{"compound": "Zr4Ir4FeCoNi2Al4", "space_group": "I-42m", "method": "DFT (PBEsol)", "magnetic moment [μB per atom]": 0.1}
{"compound": "LiMnF4", "space_group": "P21/c", "system": "(010) surface, 7.0 Å film", "method": "LDA+U", "magnetic moment [μB per atom]": 0.7}
{"compound": "TiVO4", "system": "slab model of the (010) surface, thickness ≈ 8 Å, indexed as {100} in the underlying tetragonal cell, S substituted for the outermost O", "method": "hybrid DFT (HSE06)", "magnetic moment [μB per atom]": 0.2}
{"compound": "TaRuFeAl(110) surface", "space_group": "F-43m, cubic", "system": "thickness t = 4.2 Å", "method": "PBEsol+SOC", "magnetic moment [μB per atom]": 0.2}
{"compound": "CeSbTe", "space_group": "P4/nmm, tetragonal", "method": "DFT (PBEsol)", "magnetic moment [μB per atom]": 0.2}
{"compound": "Ta2TiO6(001) surface", "space_group": "P42/mnm, tetragonal", "system": "thickness t = 17.8 Å", "method": "r2SCAN+rVV10", "magnetic moment [μB per atom]": 0.1}
{"compound": "Cu4MnTe4(001) surface", "space_group": "I-42m, tetragonal", "system": "thickness t = 5.9 Å", "method": "DFT (r2SCAN)", "magnetic moment [μB per atom]": 0.4}
{"compound": "La2CoRhO6(11-20) surface", "space_group": "R-3, rhombohedral", "system": "thickness t = 11.2 Å", "method": "DFT (r2SCAN)", "magnetic moment [μB per atom]": 0.4}
{"compound": "K2NiF4-type Sr2CrO4(001) surface", "system": "thickness t = 18.8 Å", "method": "DFT (LDA)", "magnetic moment [μB per atom]": 0.3}
{"compound": "CoPdNi4", "space_group": "C2/m", "method": "HSEsol", "magnetic moment [μB per atom]": 1.0}
{"compound": "CoPt2Rh12", "space_group": "I4/m, tetragonal", "method": "DFT (PBEsol)", "magnetic moment [μB per atom]": 0.2}
{"compound": "CdI2-type VBr2", "space_group": "P-3m1, trigonal", "system": "2D form, layer count 1", "method": "DFT (LDA)", "remark": "not the ground state", "magnetic moment [μB per atom]": 1.0}
{"compound": "AgMnSe2", "space_group": "P-3m1", "system": "(11-20) surface, 3.8 Å film", "method": "DFT (PBEsol)", "magnetic moment [μB per atom]": 1.0}
{"compound": "RhNi(100) surface", "space_group": "I41/amd, tetragonal", "system": "thickness t = 5.4 Å", "method": "hybrid DFT (HSE06)", "remark": "doubtful", "magnetic moment [μB per atom]": 1.1}
{"compound": "Zr4GeC2As", "system": "slab model of the (11-20) surface, roughly 8 Å in thickness, outermost Zr sites occupied by Ti", "method": "DFT (r2SCAN)", "magnetic moment [μB per atom]": 0.1}
{"compound": "Fe5Pt4Ni", "space_group": "Pmmm", "system": "(110) surface, 4.3 Å film", "method": "hybrid DFT (HSE06)", "magnetic moment [μB per atom]": 2.0}
{"compound": "MnB", "space_group": "I41/amd, tetragonal", "method": "DFT (r2SCAN)", "magnetic moment [μB per atom]": 1.0, "observed": "MnB (Pnma): saturation moment per atom 0.96 μB (extrapolated to 0 K)"}
{"compound": "Re3Fe3AlGa", "space_group": "Fmmm, orthorhombic", "method": "DFT (PBEsol)", "magnetic moment [μB per atom]": 0.7}
{"compound": "ZrTiAg", "system": "slab model of the (100) surface, roughly 9 Å in thickness, outermost Ag sites occupied by Hg", "method": "DFT (LDA)", "magnetic moment [μB per atom]": 0.1}
{"compound": "Fe4NiInGa", "space_group": "Cm", "method": "SOGGA11", "magnetic moment [μB per atom]": 1.2}
{"compound": "TiPd2Sn", "system": "(100) film, about 8 Å thick ({110} on the underlying tetragonal axes), with Ni for the outermost Pd", "method": "hybrid DFT (HSE06)", "magnetic moment [μB per atom]": 0.3}
{"compound": "Fe4Co5(110) surface", "space_group": "I4/mmm, tetragonal", "system": "thickness t = 11.9 Å", "method": "r2SCAN+rVV10", "magnetic moment [μB per atom]": 2.3}
{"compound": "PtNi6Zn2(100) surface", "space_group": "C2/m, monoclinic", "system": "thickness t = 7.6 Å", "method": "DFT (r2SCAN)", "magnetic moment [μB per atom]": 0.4}
{"compound": "Gd2Ge2O7(110) surface", "space_group": "C2/m, monoclinic", "system": "thickness t = 5.5 Å", "method": "hybrid DFT (HSE06)", "magnetic moment [μB per atom]": 1.3}